DFT results

When the point defect N(Si) in silicon (Si) (charge state 0, C_3v symmetry) is calculated with PBEsol at r2SCAN's lattice, the mean N–Si distance over 3 neighbors of the defect N atom in a 64-site cell with one k-point is 1.862 Å.